{"compound": "amorphous Ga-Zn oxide (Ga:Zn = 1:5)", "system": "O atom (bonded to 1 Ga and 3 Zn at 1.91 to 2.05 Å), defect-free, quenched sample 1", "method": "DFT (r2SCAN)", "remark": "such values missed their lab check; a learned potential made the glass", "¹⁷O quadrupolar coupling constant C_Q [MHz]": 3.07, "asymmetry parameter η of the electric field gradient tensor": 0.72}
{"compound": "corundum (Al2O3)", "system": "Br_O, net spin 2 μB at charge +3 and 1 μB at charge +2", "method": "DD-r2SCAN", "remark": "one charge is never the lowest (negative U); the spin is unsure", "ΔQ (+3/+2) [amu^½ Å]": 2.20, "largest shift in atomic position between the relaxed +3 and +2 charge states [Å]": 0.21}
{"compound": "GaAs", "space_group": "#216", "system": "Ga-site Sb at the (111) ESF, charge 0, relative to its site in the bulk", "method": "HSE06 on r2SCAN geometries (VASP)", "remark": "not checked against measurements", "E_site (cubic stacking, 1.2 Å from the fault midplane toward the anion face) [eV]": -0.172, "E_seg (hexagonal stacking, 2.0 Å from the fault midplane toward the cation face) [eV]": -0.083, "site energy at 5.3 Å from the fault center toward the cation face (cubic stacking) [eV]": -0.174}
{"compound": "monoclinic ZrO2", "system": "Si_i, in the lowest form on its migration path", "method": "DFT (r2SCAN)", "remark": "not checked against measurements", "lowest eigenvalue of the elastic dipole tensor in charge state +4, with the Fermi level at the VBM (positive for lattice expansion) [eV]": -0.6, "intermediate principal value of the elastic dipole tensor (positive = expansive) for charge state +4, Fermi level at the VBM [eV]": 10.3, "maximum eigenvalue of the elastic dipole tensor P_ij for q = +4 and E_F = E_VBM (positive = expansive) [eV]": 21.6}
{"compound": "CH2CCHC(CH2)OH_ads on molybdenum (111)", "method": "rev-vdW-DF2", "remark": "this method missed its lab check", "ΔE_ads (negative for stable adsorption) [eV]": -3.93, "formation energy relative to CH4(g), H2O(g) and H2(g) [eV]": 3.83}
{"compound": "substitutional Ru on Si sites at the (110) twin boundary of MnP-type NiSi", "system": "one solute atom per 0.68 nm²", "method": "RPBE", "remark": "not checked against measurements; a lower, rearranged form isn't counted; the fracture surfaces are metastable", "change in Griffith work of interfacial separation per solute atom (Rice-Wang, negative if embrittling), solute at the energetically preferred site on either fracture surface [eV]": -0.73}
{"compound": "β-Si3N4", "space_group": "P63/m", "system": "N on Si's site, net spin 1 μB at charge -2 and 0 μB at charge -3", "method": "HISS", "remark": "such barriers missed their lab check, and real ones can be far lower", "classical electron trapping barrier from configuration-coordinate potential energy curves, defect charge -2 before capture [eV]": 0.05, "E_b (Marcus), electron capture, q = -2 [eV]": 0.00, "E_b (Marcus), hole capture, q = -3 [eV]": 0.76}
{"compound": "free pair of neutral helium and rubidium atoms", "system": "lowest electronic state found, relative to the separate atoms", "method": "scalar-relativistic Hartree-Fock", "remark": "not checked against measurements", "interaction potential at an internuclear distance of 2.2 Å [eV]": 0.540, "interaction potential at an internuclear distance of 2.4 Å [eV]": 0.323, "interaction potential at an internuclear distance of 2.6 Å [eV]": 0.214, "interaction potential at an internuclear distance of 2.8 Å [eV]": 0.155, "interaction potential at an internuclear distance of 3 Å [eV]": 0.120, "interaction potential at an internuclear distance of 3.25 Å [eV]": 0.090}
{"compound": "Ru", "space_group": "#194", "system": "Ti replacing Ru at the peak of the γ-surface path for a 1/3[1-100] displacement on (0001)", "method": "PBEsol on r2SCAN geometries", "remark": "not checked against measurements", "ΔE_seg (site adjacent to the fault plane, nearest position, negative = segregation favored) [eV]": -0.361}
{"compound": "the gas-phase reaction Hf(CH3)2Cp2 + SiH(NH2)3 → HfH(CH3)Cp2 + Si(CH3)(NH2)3", "system": "second reactant: a molecular model of a hydride on nitride; surface modeled: silicon nitride", "method": "r2SCAN-D4//ωB97X-D3(BJ)", "remark": "not checked against measurements", "enthalpic barrier at 298 K from infinitely separated reactants along the singlet reaction path [kJ mol⁻¹]": 67.8}
{"compound": "amorphous InGaZnO4", "system": "O atom (bonded to 1 Ga and 2 Zn; 2.44 Å from the defect) at interstitial H (charge -1; as a hydroxyl; nearest metals Zn at 2.4 Å, Zn at 2.5 Å, Ga at 2.5 Å, Ga at 2.5 Å and In at 2.8 Å)", "method": "HSE06 on r2SCAN geometries", "remark": "such values missed their lab check; a learned potential made the glass; metals trap two of the electrons, and in HSE06 such forms are almost never as stable as charge +1; the sign means little, as η is near 1", "¹⁷O quadrupolar coupling constant C_Q [MHz]": -4.46}
{"compound": "4-layer stack of InSe in AbbA BccB AbbA BccB stacking", "system": "sites lettered from the bottom, anions in capitals", "method": "DFT (LDA)", "remark": "not checked against measurements; the LDA lacks long-range dispersion", "per-interface interlayer cohesive energy [meV/Å^2]": 10.20}
{"compound": "intermediate in the gas-phase ligand metathesis Ga(C2H5)3 + Al(CH3)3 → Ga(C2H5)2(CH3) + Al(C2H5)(CH3)2", "system": "singlet, with both the old and the new bonds", "method": "ωB97X-D3(BJ)", "relative entropy at 298 K and 1 bar (vs. separated reactants) [J/(mol K)]": -209.4, "gallium–aluminum interatomic distance for the additional bond joining the reactants [Å]": 2.56, "bond order (Mayer) of the additional Ga···Al bonding interaction between the reactants": 0.21, "net Hirshfeld charge on the first reactant moiety [e]": 0.05}
{"compound": "MgO", "system": "P_i, charge +3, no free-carrier scattering, 1e20 defects/cm³, 300 K, relaxation-time approximation", "method": "PBEsol (partly with r2SCAN force constants) + T-matrix and Boltzmann transport", "remark": "the same calculation in r2SCAN missed its lab check on dopants that give free carriers; the defect's scattering is probably a little low", "50% accumulation frequency of the lattice thermal conductivity [THz]": 4.9, "MFP below which phonons contribute 50% of the lattice thermal conductivity [nm]": 20}
{"compound": "gaseous Si(nPr)4", "method": "PBE0-D3(BJ)", "Si-C bond length (central atom to ligand) [Å]": 1.884, "IAO charge on the central Si [e]": 1.14, "atoms-in-molecules (AIM) charge of the central Si atom [e]": 2.82}
{"compound": "an isolated pair of neutral N and Sb atoms", "system": "lowest electronic state found, relative to the separate atoms", "method": "scalar-relativistic MP2", "remark": "not checked against measurements", "interaction potential at an internuclear distance of 1 Å [eV]": 62.94, "interaction potential at an internuclear distance of 1.1 Å [eV]": 37.78, "interaction potential at an internuclear distance of 1.2 Å [eV]": 21.09, "interaction potential at an internuclear distance of 1.3 Å [eV]": 10.34, "interaction potential at an internuclear distance of 1.4 Å [eV]": 3.636, "interaction potential at an internuclear distance of 1.5 Å [eV]": -0.381}
{"compound": "clean (110) surface of tungsten", "system": "reaction Hf(NMe2)4 → Hf(NMe2)3* + NMe2* (Hf(NMe2)4 = tetrakis(dimethylamido)hafnium) at a full inhibitor layer of diethyl sulfide (bound by Et2S → C2H5S* + C2H5*; 2.7 per nm²), 1.48 nm² cell, gas at 10 Pa", "method": "transition-state theory on optB88-vdW//r2SCAN+rVV10", "remark": "not checked against measurements; the inhibitors move aside, over an unknown barrier; the product can fall back, so it assumes a further step that takes 1 s; with estimated vibrations", "log10 of the net rate per site in s⁻¹ at 150 °C, ignoring competing reactions": -31.2, "log10 of the net rate per site in s⁻¹ at 250 °C, ignoring competing reactions": -29.0, "log10 of the net rate per site in s⁻¹ at 350 °C, ignoring competing reactions": -27.5}
{"compound": "amorphous Ga2O3", "system": "O atom (bonded to 4 Ga at 1.89 to 2.22 Å), defect-free, quenched sample 3", "method": "DFT (r2SCAN)", "remark": "such values missed their lab check; a learned potential made the glass", "¹⁷O quadrupolar coupling constant C_Q [MHz]": -2.45, "asymmetry parameter η of the electric field gradient tensor": 0.74}
{"compound": "non-crystalline In–Ga–Zn oxide with [In]:[Ga]:[Zn] = 5:1:3", "system": "O atom (bonded to 3 In and 1 Zn; 2.80 Å from the defect) at an O vacancy (charge 0; the missing O was bonded to 4 In; nearest metals In at 1.7 Å, In at 1.9 Å, In at 2.1 Å, In at 2.6 Å and Zn at 3.2 Å)", "method": "DFT (r2SCAN)", "remark": "such values missed their lab check; a learned potential made the glass; it may ionize in a larger cell", "¹⁷O quadrupolar coupling constant C_Q [MHz]": 2.38, "asymmetry parameter η of the electric field gradient tensor": 0.25}
{"compound": "C2H2(ads) → 2 CH(ads) on TiN(100) with N/Ti termination", "method": "rev-vdW-DF2", "remark": "this method missed its lab check", "activation energy from the adsorbed reactant [eV]": 1.44, "saddle-point energy with respect to the gaseous reactant [eV]": 0.74}
{"compound": "bulk solid InF3", "space_group": "R-3c", "system": "etch reaction InF3(s) + PMe3(g) → InF3(PMe3)(g)", "method": "ωB97M-V//r2SCAN+rVV10", "remark": "only r2SCAN+rVV10 has a lab check's verdict", "energy change of the overall reaction per etched atom [eV]": 1.87}
{"compound": "O-site N with added H close to the a-HfO2/a-InGaZn4O7 interface", "system": "0.5 Å into the amorphous InGaZn4O7 from interface 1", "method": "hybrid DFT (HSE06)", "remark": "one site in one model; a metastable level; the passivant doesn't stay bonded at the defect; its depth differs with its charge; this method missed its lab check", "(+1/0) charge transition level above the a-InGaZn4O7 VBM [eV]": 1.30}
{"compound": "Sr-Zr co-doped wurtzite GaN with 12.5% Sr and 12.5% Zr on the cation sites", "system": "stress-free, one quasi-random Ga36Sr6Zr6N48 cell, single domain", "method": "DFT (PBEsol)", "remark": "not checked against measurements", "stiffness matrix element C11 [GPa]": 235, "stiffness matrix element C12 [GPa]": 115, "stiffness matrix element C13 [GPa]": 101, "stiffness matrix element C33 [GPa]": 239, "stiffness matrix element C44 [GPa]": 61}
{"compound": "aqueous conversion of [Zr(C5H7O2)(OH)(H2O)4]²⁺ (pentagonal bipyramidal, singlet, ligand bound by 2 carbonyl O) to [Zr(C5H7O2)(OH)(H2O)5]²⁺ (dodecahedral, singlet, ligand bound by 2 carbonyl O)", "system": "balanced by liquid water; ligand, in any protonation state: acetylacetonate", "method": "LC-ωPBE-D3(BJ)/SMD//B3LYP-D4 with no outer waters", "remark": "not checked against measurements", "ΔG° at 25 °C [kJ mol⁻¹]": 16.5}
{"compound": "amorphous ternary oxide containing indium and gallium in a mole ratio of 1 to 1", "system": "O atom (bonded to 2 In and 1 Ga; 3.24 Å from the defect) at interstitial H (charge -1; as H on metal; nearest metals Ga at 1.8 Å, In at 2.0 Å, In at 2.7 Å, In at 3.1 Å and In at 3.4 Å)", "method": "DFT (r2SCAN)", "remark": "not checked against measurements; a learned potential made the glass; usually not the lowest form at this charge; includes a lasting rearrangement of the glass; without the cell's charged background, about 0.2 eV higher per unit of positive charge; with the core hole its sign may differ", "O 1s BE shift (initial state only) vs. mean O BE of the defect-free film [eV]": -0.30, "initial-state O 1s core-level shift (CLS) from the same atom's binding energy in the pristine structure [eV]": 0.14}
{"compound": "gas-phase dissociation Mo(iPr)Cl5 → Mo(iPr)Cl4 + Cl", "method": "ωB97M-V//ωB97X-D3(BJ)", "remark": "not checked against measurements", "BDE at 0 K [eV]": 1.36}
{"compound": "non-crystalline In–Ga–Zn oxide with [In]:[Ga]:[Zn] = 5:1:6", "system": "In atom (with a share of the trapped electrons; neighbours O at 2.12, 2.13 and 2.28 Å; nearest metal Zn at 2.59 Å; 2.67 Å from the defect) at interstitial H (charge -1; as a hydroxyl; nearest metals In at 2.6 Å, Zn at 2.6 Å, In at 2.7 Å, Zn at 2.7 Å and In at 2.8 Å)", "method": "HSE06 ΔSCF on r2SCAN geometries", "remark": "not checked against measurements; a learned potential made the glass; the structure isn't a minimum in HSE06; it may ionize in a larger cell; metals trap two of the electrons, and in HSE06 such forms are almost never as stable as charge +1; without the cell's charged background, about 0.2 eV higher per unit of positive charge", "In 3d chemical shift in binding energy, referenced to the average of all In sites in the defect-free film [eV]": -0.42}
{"compound": "the aqueous equilibrium [Hf(OH)4(H2O)2] + H2O2 ⇌ [Hf(HO2)(OH)3(H2O)2] + H2O", "system": "ligand, in any protonation state: peroxide", "method": "r2SCAN-D4/SMD//B3LYP-D4 with no outer waters", "remark": "not checked against measurements, and ωB97M-V/SMD's mean absolute error on binding constants is 8.1 log units", "decadic logarithm of K_eq at 25 °C": 1.1}
{"compound": "Zn-Si co-doped wurtzite AlN with 8.33% Zn and 8.33% Si on the cation sites", "system": "(0001) film at 0% biaxial strain, one quasi-random Al40Zn4Si4N48 cell", "method": "r2SCAN+rVV10", "remark": "this method missed its lab check", "k_t² [%]": 5.7}
{"compound": "GeO2", "space_group": "P42/mnm", "system": "slip by [110] on (001), between atomic planes 1.44 Å apart", "method": "DFT (r2SCAN)", "magnitude of the slip vector [Å]": 6.239}
{"compound": "the aqueous cleavage of the Sn-O bond of Sn(OH)3-OIn(OH)2(H2O) (a cluster model of an oxide of In, Ga, Zn or Sn, such as IGZO or ITO) by water", "system": "3 further explicit waters, in pure water, hydrolysis", "method": "ωB97M-V/C-PCM//B3LYP-D4", "remark": "this method missed its lab check; the metal has fewer neighbors than in many solids, so may react far more easily than its film; the metal may hold too few waters; ωB97M-V's barriers on metals are below measured ones; forms with a further bridge, which can be much lower, were left out", "Gibbs free energy barrier at 25 °C (largest rise from the reactants or any preceding minimum) [kJ mol⁻¹]": 57.3, "per-bond log10 TST rate (rate in s⁻¹) in water alone at T = 25 °C": 2.8}
{"compound": "the aqueous cleavage of the Si-N bond of Si(NH2)3-NHSiH3 (a cluster model of silicon nitride) by H2PO4⁻", "system": "3 further explicit waters, etchant at 1 mol/L, associative path", "method": "LC-ωPBE-D3(BJ)/SMD//B3LYP-D4", "remark": "this method missed its lab check", "Gibbs free energy of the product complex relative to the separated reactants at 25 °C [kJ mol⁻¹]": -25.9}